Computed values

LaPdGa6 (No. 123) was studied in HSE06, where its calculated band gap equals 0.00 eV.
Within rSCAN, HgAl4As4Se (R3m) (on the lattice of HgGa4As4Se) is found to have a calculated band gap of 1.46 eV.